Computed values

DFT (LDA) predicts that Al3As2P (space group P3m1) has a mean electron effective mass of 0.31 m_e.
PET-MAD-S 1.6 (machine-learned potential) predicts that Cu2SnY (space group Fm-3m) has a bulk modulus of 81 GPa.
r2SCAN+SOC predicts that InNZr2 (space group R3m) has a density of states within about 0.2 eV of the Fermi level of 0.424 states/eV per atom and a mean Fermi velocity of 4.183 10⁵ m/s.
DFT (r2SCAN) predicts that Al6InN8Sc (space group P3m1) has a hole mass (harmonic mean over directions) of 0.860 m_e.